Calculated properties

Q: What does r2SCAN give for a neutral Zn interstitial in ZnSi3O7 [Cc] (44-atom cell)?
A: The maximum change in position of a host atom is 1.617 Å.

Q: What does r2SCAN give for a neutral Sr vacancy defect (Vac_Sr) (6-fold site) in In2PSr8 [P-1] (33-atom cell)?
A: The average DOS within approximately ±0.4 eV of the Fermi level is 0.807 states/eV per atom.

Task: estimate the HSE06 result for a (001) slab of Fe4Si2Zr [P42/mnm] (5.5 Å film) (remark: doubtful: it includes the strain energy of another functional's geometry).
Answer: surface energy per unit area 2.00 J m⁻²

Task: estimate the DD-RSH-CAM result for a substitutional Bi impurity at the Te site (Bi_Te) in Cd3HgTe4 [I-42m] (1 in 16).
Answer: calculated E_LUMO − E_HOMO 0.000 eV and highest spin magnetic moment among all atomic sites 0.256 μB

Q: What does r2SCAN+SOC give for a neutral Al vacancy defect (Vac_Al) in AlPt5 [P4/mmm] (54-atom cell)?
A: The average DOS within approximately ±0.4 eV of the Fermi level is 0.927 states/eV per atom.

Q: What does PET-OMat-S (machine-learned potential) give for Ni3Rh2 [Immm]?
A: The frequency of the lowest Γ-point optical mode (negative values denote imaginary frequencies) is 104.7 cm⁻¹.

Task: estimate the vdW-DF-cx result for N substituting for O (next to 1 Ni and 3 Sc) in CaSc4NiO8 [R3m] (1 in 16).
Answer: net spin magnetization integrated over the cell 3 μB and highest spin magnetic moment among all atomic sites 1.504 μB

Task: estimate the PBEsol result for a neutral O vacancy in TiVO3 [R3c] (40-atom cell, from the pure elements).
Answer: E_form 5.77 eV

Task: estimate the HLE16 result for a (11-20) slab of CuKTe [P-6m2] (15.4 Å film).
Answer: EA 2.62 eV

Q: What does r2SCAN give for AlCd2CuS4 [I-4]?
A: The electron effective mass m* is 0.19 mₑ.

Task: estimate the rMS-RPBEl result for a (010) slab of O8Ti3V [Immm] (9.7 Å film) (remark: doubtful: it includes the strain energy of another functional's geometry).
Answer: surface energy per unit area 0.62 J m⁻²

Q: What does r2SCAN give for a substitutional Ta impurity at the Y site (Ta_Y) in yttrium pyrosilicate [P21/m] (1 in 8)?
A: The net spin magnetization integrated over the cell is 2 μB.

Q: What does r2SCAN give for a substitutional P impurity at the O site (P_O) in C2O6SrZn [R-3] (1 in 24)?
A: The calculated E_LUMO − E_HOMO is 1.606 eV.

Q: What does HSE06 give for Al3AsSb2 [P63mc]?
A: The calculated band-gap energy is 0.99 eV.

Task: estimate the HSE06 result for As substituting for Ge in GeSi7 [R-3m] (under +0.8% of biaxial strain in the (0001) plane ({111} on the underlying cubic axes), 25% As).
Answer: average DOS within approximately ±0.4 eV of the Fermi level 0.363 states/eV per atom

Task: estimate the rVV10 result for an ultrathin sheet of CoTaTe2 [P21/c] (2 layers).
Answer: cleavage energy Ecl 0.49 J m⁻²

Q: What does HSE06 give for a (10-10) slab of Pb5S4Se2Sn [P-3m1] (10.9 Å film) (remark: doubtful: it includes the strain energy of another functional's geometry)?
A: The surface energy per unit area is 0.31 J m⁻².

Q: What does r2SCAN give for a (010) slab of BaCs2S4Sn2 [C2/m] (4.1 Å film)?
A: The surface energy per unit area is 0.23 J m⁻².

Q: What does PBEsol give for Ga3PSb2 [P3m1]?
A: The average DOS within approximately ±0.2 eV of the Fermi level is 0.051 states/eV per atom.

Task: estimate the HSE06 result for a (010) slab of CrRh2 [Cmcm] (6.8 Å film) (remark: doubtful: it includes the strain energy of another functional's geometry).
Answer: surface energy per unit area 2.99 J m⁻²

Task: estimate the HSE06 result for a (11-20)-oriented film of KPZn (about 8 Å thick).
Answer: calculated min. direct gap 2.175 eV

Q: What does r2SCAN give for a (100) slab of AlHfIr2Sr [I-4m2] (17.0 Å film)?
A: The surface energy per unit area is 1.45 J m⁻².

Q: What does WC give for tetra-auricupride (AuCu) (remark: doubtful)?
A: The average electron speed at the Fermi level is 9.746 10⁵ m/s.

Q: What does optPBE-vdW give for Al4RuSc5 [P4/mmm]?
A: The average DOS within approximately ±0.2 eV of the Fermi level is 0.390 states/eV per atom.